Simulation summary

LAK ΔSCF on r²SCAN geometries gives a hydroxyl's O at interstitial H (charge +1) in amorphous In-Ga oxide (In:Ga = 1:5) (remark: a learned potential made the glass; some sites include a lasting rearrangement of the glass) a scatter (1σ) of the core-level O 1s binding-energy shift (over 8 sites) of 0.23 eV.

r²SCAN ΔSCF gives the O atom (of those within 4 Å) whose 1s level changes most at an O vacancy holding one H (charge +1) in amorphous InGaZnO4 (remark: not checked against measurements; a learned potential made the glass; some sites aren't minima in HSE06; some sites include a lasting rearrangement of the glass) a scatter (1σ) of the core-level O 1s binding-energy shift (over 48 sites) of 0.38 eV.

r²SCAN ΔSCF gives the O atom (of those within 4 Å) whose 1s level changes most at an O vacancy holding one H (charge -1; with two electrons trapped on metals) in a-In-Zn-O (cation ratio In:Zn = 1:5) (remark: not checked against measurements; a learned potential made the glass; most sites may ionize in a larger cell; most sites are probably less stable than at charge +1) a scatter (1σ) of the core-level O 1s binding-energy shift (over 5 sites) of 0.27 eV.

HSE06 ΔSCF on r²SCAN geometries gives the O atom (of those within 4 Å) whose 1s level changes most at an O vacancy holding one H (charge +1) in a-Ga-Zn-O (cation ratio Ga:Zn = 2:1) (remark: not checked against measurements; a learned potential made the glass; some sites include a lasting rearrangement of the glass) a scatter (1σ) of the core-level O 1s binding-energy shift (over 6 sites) of 0.74 eV.

LAK ΔSCF on r²SCAN geometries predicts that a hydroxyl's O at interstitial H (charge -1; with two electrons trapped on metals) in a-In-Zn-O (cation ratio In:Zn = 1:1) (remark: a learned potential made the glass; most sites may ionize in a larger cell; some sites aren't minima in HSE06; most sites include a lasting rearrangement of the glass; most sites are probably less stable than at charge +1) has a scatter (1σ) of the core-level O 1s binding-energy shift (over 16 sites) of 0.51 eV.